DFT results

a (110)-oriented CsCl-type HgLa surface in Pm-3m, no. 221 (11.1 Å thick film) was studied in PBE, where its calculated band gap equals 0.00 eV.
Within SevenNet-0 (machine-learned potential), FeNiGeSi in P21 is found to have a lowest optical phonon at the zone centre (negative if imaginary) of 97.24 cm⁻¹.